ZrNi2Ag3 (P6/mmm) was studied in DFT (r2SCAN) (remark: without LO-TO splitting), where its highest-frequency Γ mode without LO–TO splitting equals 328 1/cm.